Compound & System & Theory & Remark & Result \\
\hline
the aqueous cleavage of the Al-P bond of Al(OH)2(H2O)-PH2 (a cluster model of AlP) by H3PO4 & 3 further explicit waters, etchant at 1 mol/L, an alternative to the lowest path found, direct path with no adduct & ωB97M-V/C-PCM//B3LYP-D4 & this method missed its lab check; the vibrations don't confirm a saddle; the metal has fewer neighbors than in many solids, so may react far more easily than its film; the metal may hold too few waters; ωB97M-V's barriers on metals are below measured ones & ΔG‡ at 25 °C (maximum rise in G from the reactants or any prior minimum) 30.2 kJ/mol \\
Si(CH$_{2}$SiH$_{3}$)(OH)$_{2}$–NHSiH$_{3}$ + H2O (aqueous Si–N cleavage assisted by NH$_{3}$, SiCN cluster model) & 3 extra explicit H2O, [etchant] = 1 M, associative alternative to the lowest pathway found & PBE0-D3(BJ)/SMD//B3LYP-D4 & this method missed its lab check; ωB97M-V's Si-N barriers are far below those from measured etch rates & ΔG‡ at 25 °C (maximum rise in G from the reactants or any prior minimum) 85.9 kJ/mol \\
the aqueous cleavage of the Ge-Ge bond of Ge(GeH3)(OH)2-GeH3 (a cluster model of germanium) by F⁻ & 6 further explicit waters, etchant at 1 mol/L, associative path & r²SCAN-D4/SMD//B3LYP-D4 & this method missed its lab check; ωB97M-V's barriers for Ge and SiGe are far above those from measured etch rates & ΔG‡ at 25 °C (maximum rise in G from the reactants or any prior minimum) 99.3 kJ/mol; base-10 logarithm of the per-bond Eyring rate in s⁻¹ at 25 °C and an etchant concentration of 1 mol L⁻¹ -4.6 \\
aqueous Ge–Ge bond scission in the Ge model cluster GeH$_{2}$(GeH$_{3}$)–GeH$_{3}$ by HF & no further explicit waters, etchant at 1 mol/L, direct path with no adduct & LC-ωPBE-D3(BJ)/SMD//B3LYP-D4 & this method missed its lab check; ωB97M-V's barriers for Ge and SiGe are far above those from measured etch rates & ΔG‡ at 25 °C (maximum rise in G from the reactants or any prior minimum) 195.8 kJ/mol; base-10 logarithm of the per-bond Eyring rate in s⁻¹ at 25 °C and an etchant concentration of 1 mol L⁻¹ -21.5 \\
H$_{3}$O⁺-assisted aqueous reaction of H$_{3}$PO$_{4}$ with the low-k SiOCH model cluster Si(CH$_{3}$)$_{2}$(OH)-OSi(OH)$_{3}$ that breaks the Si–O bond & 3 additional explicit water molecules, 1 M preassociated etchant, associative pathway & LC-ωPBE-D3(BJ)/SMD//B3LYP-D4 & this method missed its lab check & ΔG‡ at 25 °C (maximum rise in G from the reactants or any prior minimum) 94.3 kJ/mol; common logarithm of the transition-state theory (TST) rate per bond per second with 1 molar pre-associated etchant at 25 °C -3.7 \\
aqueous oxidation of the Si-H bond of SiH(SiH$_{3}$)$_{2}$-H (a cluster model of silicon) by H$_{2}$O$_{2}$ with HF & 3 more explicit waters, c(etchant) = 1 mol/L, etchant preassembled, oxidation in one step & DLPNO-CCSD(T)/CBS//B3LYP-D4 plus ωB97M-V/SMD solvation & this method missed its lab check & ΔG‡ at 25 °C (maximum rise in G from the reactants or any prior minimum) 145.8 kJ/mol; common logarithm of the transition-state theory (TST) rate per bond per second with 1 molar pre-associated etchant at 25 °C -12.7 \\
aqueous Si-O scission with OH⁻ as the etching species (Si(OSiH$_{3}$)F$_{2}$-OSiH$_{3}$ cluster for SiO$_{2}$) & no additional explicit waters, 1 M etchant, associative pathway & ωB97M-V/C-PCM//B3LYP-D4 & this method missed its lab check; with so few waters the barrier may be far off & ΔG‡ at 25 °C (maximum rise in G from the reactants or any prior minimum) 69.7 kJ/mol; base-10 logarithm of the per-bond Eyring rate in s⁻¹ at 25 °C and an etchant concentration of 1 mol L⁻¹ 0.6 \\
aqueous cleavage of the Si-O bond of Si-OH at a corner of the cage Si4O6, whose other corners bear H (a cluster model of SiO2) by OH⁻ & associative attack at 1 molar etchant, with 3 more water molecules included explicitly & ωB97M-V/C-PCM//B3LYP-D4 & this method missed its lab check & ΔG‡ at 25 °C (maximum rise in G from the reactants or any prior minimum) 65.8 kJ/mol; base-10 logarithm of the per-bond Eyring rate in s⁻¹ at 25 °C and an etchant concentration of 1 mol L⁻¹ 1.3 \\
aqueous Hf-O scission with F⁻ as the etching species (Hf(OH)$_{3}$-OHf(OH)$_{3}$ cluster for HfO$_{2}$) & with 6 more explicit water molecules and 1 mol dm⁻³ etchant, entering group attaches to the metal first, not the most favourable route found & ωB97M-V/C-PCM//B3LYP-D4 & this method missed its lab check; the metal has fewer neighbors than in many solids, so may react far more easily than its film; the metal may hold too few waters; ωB97M-V's barriers on metals are below measured ones; forms with a further bridge, which can be much lower, were left out & ΔG‡ at 25 °C (maximum rise in G from the reactants or any prior minimum) 67.3 kJ/mol \\
Hf-O bond of Hf(OH)$_{3}$-OZr(OH)$_{3}$ (model cluster of doped or mixed HfO$_{2}$) cleaved in water by HCl & 3 more waters included explicitly, 1 mol dm⁻³ etchant with its components already associated, metal first takes up the new ligand & ωB97M-V/C-PCM//B3LYP-D4 & this method missed its lab check; the metal has fewer neighbors than in many solids, so may react far more easily than its film; the metal may hold too few waters; ωB97M-V's barriers on metals are below measured ones; forms with a further bridge, which can be much lower, were left out & ΔG‡ at 25 °C (maximum rise in G from the reactants or any prior minimum) 64.5 kJ/mol; common logarithm of the transition-state theory (TST) rate per bond per second with 1 molar pre-associated etchant at 25 °C 1.5 \\
aqueous Ge-O scission with HCl as the etching species (GeH(SiH$_{3}$)$_{2}$-OH cluster for SiGe) & 1 mol dm⁻³ preassociated etchant, 3 further water molecules treated explicitly, direct adduct-free route, not the lowest-lying one located & LC-ωPBE-D3(BJ)/SMD//B3LYP-D4 & this method missed its lab check & ΔG‡ at 25 °C (maximum rise in G from the reactants or any prior minimum) 30.7 kJ/mol \\
scission by aqueous HF$_{2}$⁻ of the Hf–N bond in a HfF$_{3}$-NHHf(OH)$_{3}$ cluster modeling the oxidized surface of hafnium nitride & plus 3 explicit H2O, etchant conc. 1 M, route beginning with attachment of the incoming group to the metal & LC-ωPBE-D3(BJ)/SMD//B3LYP-D4 & this method missed its lab check; the metal has fewer neighbors than in many solids, so may react far more easily than its film; the metal may hold too few waters; ωB97M-V's barriers on metals are below measured ones; forms with a further bridge, which can be much lower, were left out & ΔG‡ at 25 °C (maximum rise in G from the reactants or any prior minimum) 72.3 kJ/mol; base-10 logarithm of the per-bond Eyring rate in s⁻¹ at 25 °C and an etchant concentration of 1 mol L⁻¹ 0.1 \\
wet-etch reaction in which HF$_{2}$⁻(aq) breaks the Si-Si bond of silicon native oxide modeled as a SiH(OSiH$_{3}$)(SiH$_{3}$)-SiH$_{3}$ cluster & associative attack at 1 molar etchant, with 3 more water molecules included explicitly & r²SCAN-D4/SMD//B3LYP-D4 & this method missed its lab check & ΔG‡ at 25 °C (maximum rise in G from the reactants or any prior minimum) 69.3 kJ/mol; base-10 logarithm of the per-bond Eyring rate in s⁻¹ at 25 °C and an etchant concentration of 1 mol L⁻¹ 0.6 \\
HF$_{2}$⁻-induced splitting of the Si–N bond of the water-solvated silicon nitride cluster SiF$_{3}$-NHSi(NH$_{2}$)$_{3}$ & 3 extra explicit H2O, [etchant] = 1 M, associative alternative to the lowest pathway found & r²SCAN-D4/SMD//B3LYP-D4 & this method missed its lab check; ωB97M-V's Si-N barriers are far below those from measured etch rates & ΔG‡ at 25 °C (maximum rise in G from the reactants or any prior minimum) 48.0 kJ/mol \\
aqueous Ge-Si scission with HF$_{2}$⁻ as the etching species (Ge(SiH$_{3}$)(OH)F-SiH$_{3}$ cluster for SiGe) & 3 extra explicit H2O, [etchant] = 1 M, associative alternative to the lowest pathway found & ωB97M-V/C-PCM//B3LYP-D4 & this method missed its lab check; rough, as a constrained structure stands in for a saddle; ωB97M-V's barriers for Ge and SiGe are far above those from measured etch rates & ΔG‡ at 25 °C (maximum rise in G from the reactants or any prior minimum) 139.8 kJ/mol \\
the aqueous cleavage of the Ge-Ge bond of GeH(GeH3)2-GeH3 (a cluster model of germanium) by acid hydrolysis with H3O⁺ & 3 further explicit waters, etchant at 1 mol/L, an alternative to the lowest path found, direct path with no adduct & r²SCAN-D4/SMD//B3LYP-D4 & this method missed its lab check; ωB97M-V's barriers for Ge and SiGe are far above those from measured etch rates & ΔG‡ at 25 °C (maximum rise in G from the reactants or any prior minimum) 186.5 kJ/mol \\
reaction of aqueous OH⁻ with Si(SiH$_{3}$)$_{3}$-F (a cluster model of Si after halogen etching) that breaks the Si-F bond & associative attack at 1 molar etchant, with 6 more water molecules included explicitly & LC-ωPBE-D3(BJ)/SMD//B3LYP-D4 & this method missed its lab check & ΔG‡ at 25 °C (maximum rise in G from the reactants or any prior minimum) 8.1 kJ/mol; base-10 logarithm of the per-bond Eyring rate in s⁻¹ at 25 °C and an etchant concentration of 1 mol L⁻¹ 11.4 \\
cleavage of the Si-N bond in Si(NHSiH$_{3}$)F$_{2}$-NHSiH$_{3}$ (Si3N4 cluster model) by aqueous F⁻ in the presence of NH$_{4}$⁺ & second alternative pathway (not the lowest found), associative, +3 explicit H2O, 1 M etchant preassociated & r²SCAN-D4/SMD//B3LYP-D4 & this method missed its lab check; ωB97M-V's Si-N barriers are far below those from measured etch rates & ΔG‡ at 25 °C (maximum rise in G from the reactants or any prior minimum) 54.6 kJ/mol \\
aqueous-phase reaction of H2O with Si(SiH$_{3}$)F$_{2}$-SiH$_{3}$ (Si cluster model) that breaks the Si-Si bond & in neat water with 2 additional explicit waters, associative route & PBE0-D3(BJ)/SMD//B3LYP-D4 & this method missed its lab check & ΔG‡ at 25 °C (maximum rise in G from the reactants or any prior minimum) 92.3 kJ/mol; log10 k (Eyring, per bond, k in s⁻¹, 25 °C, pure water) -3.4 \\
the aqueous cleavage of the Si-O bond of SiF3-OSi(OH)3 (a cluster model of SiO2) by H3PO4 & 2 further explicit waters, etchant at 1 mol/L, an alternative to the lowest path found, associative path & LC-ωPBE-D3(BJ)/SMD//B3LYP-D4 & this method missed its lab check & ΔG‡ at 25 °C (maximum rise in G from the reactants or any prior minimum) 59.6 kJ/mol \\
HF/HCl-induced Si–N scission in Si(CH$_{3}$)$_{3}$-NHSiH$_{3}$ (a cluster mimicking SiCN) in aqueous medium & direct mechanism with no adduct intermediate, 3 additional explicit waters, preformed etchant complex at 1 mol/L & PBE0-D3(BJ)/SMD//B3LYP-D4 & this method missed its lab check; ωB97M-V's Si-N barriers are far below those from measured etch rates & ΔG‡ at 25 °C (maximum rise in G from the reactants or any prior minimum) 45.1 kJ/mol; common logarithm of the transition-state theory (TST) rate per bond per second with 1 molar pre-associated etchant at 25 °C 4.9 \\
the aqueous cleavage of the Sn-O bond of Sn(OH)3-OSn(OH)3 (a cluster model of SnO2) by HF with H3O⁺ & 3 further explicit waters, etchant at 1 mol/L, its parts already together, an alternative to the lowest path found, a path on which the metal first binds the new group & PBE0-D3(BJ)/SMD//B3LYP-D4 & this method missed its lab check; the metal has fewer neighbors than in many solids, so may react far more easily than its film; the metal may hold too few waters; ωB97M-V's barriers on metals are below measured ones; forms with a further bridge, which can be much lower, were left out & ΔG‡ at 25 °C (maximum rise in G from the reactants or any prior minimum) 41.4 kJ/mol \\
aqueous In-P scission with OH⁻ as the etching species (In(OH)$_{2}$(H$_{2}$O)-PH$_{2}$ cluster for InP) & 1 further explicit water, etchant at 1 mol/L, an alternative to the lowest path found, hydrolysis & ωB97M-V/SMD//B3LYP-D4 & this method missed its lab check; the vibrations don't confirm a saddle; the metal has fewer neighbors than in many solids, so may react far more easily than its film; the metal may hold too few waters; with so few waters the barrier may be far off; ωB97M-V's barriers on metals are below measured ones & ΔG‡ at 25 °C (maximum rise in G from the reactants or any prior minimum) 121.6 kJ/mol \\
aqueous oxidation of the Si-H bond of Si-H at a corner of a ten-atom cage cut from silicon and capped with H, as on a (111) face (a cluster model of silicon) by H2O2 with HF & 3 more explicit waters, c(etchant) = 1 mol/L, etchant preassembled, oxidation in one step & PBE0-D3(BJ)/SMD//B3LYP-D4 & this method missed its lab check & ΔG‡ at 25 °C (maximum rise in G from the reactants or any prior minimum) 131.4 kJ/mol; common logarithm of the transition-state theory (TST) rate per bond per second with 1 molar pre-associated etchant at 25 °C -10.2 \\